Simulation summary

Within r²SCAN on r²SCAN+rVV10 geometries, the adsorbed product of the step NH3 → NH2* + H* (NH3 dissociates at a bond to H) on pristine copper (100) substrate (adsorption density 0.99 nm⁻²) (remark: the product may have lower forms) is found to have a Φ_(surface+adsorbate) of 4.31 eV.
Reacted SnCl4 (split into Sn (on W) and 4 × Cl (on W)) on bare W(110) (coverage 0.88 per nm²) was studied in r²SCAN on r²SCAN+rVV10 geometries (remark: other products may be lower), where its Φ_(surface+adsorbate) equals 4.59 eV.
Within r²SCAN on r²SCAN+rVV10 geometries, the adsorbed product of the step WCl4* → WCl3* + Cl* (earlier: WCl5 dissociates at its bond to Cl) on bare Ta(110) (coverage 0.81 per nm²) (remark: the product may have lower forms) is found to have a Φ_(surface+adsorbate) of 4.00 eV.
Within r²SCAN on r²SCAN+rVV10 geometries, the adsorbed product of the step Si2Cl6 → SiCl3* + SiCl3* (SiCl3 = trichlorosilyl) on clean TiN(100) (adsorption density 0.86 nm⁻²) (remark: the product may have lower forms) is found to have a Φ_(surface+adsorbate) of 4.51 eV.
Within r²SCAN on r²SCAN+rVV10 geometries, reacted H2O2 (split into 2 × OH (on Pd)) on pristine palladium (111) substrate (adsorption density 0.95 nm⁻²) (remark: other products may be lower) is found to have a Φ_(surface+adsorbate) of 5.35 eV.
Within r²SCAN on r²SCAN+rVV10 geometries, intact adsorbed MeNH2 on pristine iridium (111) substrate (adsorption density 0.98 nm⁻²) is found to have a Φ_(surface+adsorbate) of 4.43 eV.